| crystal | symmetry | functional | rigidity modulus [GPa] | Young's modulus [GPa] |
|---|---|---|---|---|
| HfTe | #187 | r²SCAN | 61 | 153 |
| MgSnAsP | #24 | r2SCAN+rVV10 | 27 | 70 |
| ordered Ta0.25Nb0.75C | #65 | r²SCAN | 219 | 535 |
| MnSiP5 | C2/m | r²SCAN | 116 | 271 |
| Nb2Ru4CdSn | #141 | r2SCAN+rVV10 | 111 | 288 |
| RaNiO3 | #194 | r²SCAN | 73 | 183 |
| Rh8Zn3Si5 | #146 | r²SCAN | 64 | 173 |
| Ba2InVO6 | P4mm | r2SCAN+rVV10 | 79 | 199 |